First-principles data

Task: estimate the MACE-MPA-0 (machine-learned potential) result for CaCu2GeS2Se2 (No. 5).
Answer: formation energy -0.69 eV/atom

Task: estimate the MACE-MPA-0 (machine-learned potential) result for B3Ga4N7 (No. 146).
Answer: formation energy -0.60 eV/atom

Q: What does TM give for Mo5Ti3 (No. 229)?
A: The formation energy is -0.06 eV/atom.

Task: estimate the PBEsol result for Sr2NiF6 (P-3m1).
Answer: formation energy -3.12 eV/atom